- a free-standing (011) film of 8 cation layers cut from polar orthorhombic (Pca21) Hf0.5Zr0.5O2, polar axis c, Hf and Zr in alternate planes, 1×2 cell, with 1 × (OH⁻ added on the positive face and H⁺ added on the negative face) per 75 Å² cell: LDA on r2SCAN+rVV10 geometries (remark: not checked against measurements; sensitive to the arrangement of H) vacuum level offset ΔE_vac (positive polar face minus negative polar face) -0.61 eV